DFT results

Ga4AlB3N8 (space group Pmm2) | r²SCAN0 | calculated band-gap energy 5.18 eV